DFT results

the reaction Ni(dmap)2* → Ni(CH3N(CH3)CH2C(CH3)O)(dmap)* + H* on Ni/Si-terminated NiSi(111) (dmap: 1-dimethylamino-2-propoxide) was studied in optB88-vdW//rev-vdW-DF2 (remark: the same calculation in rev-vdW-DF2 missed its lab check), where its activation barrier relative to the adsorbed reactant equals 1.97 eV and its transition-state energy relative to the gas-phase reactant equals -2.90 eV.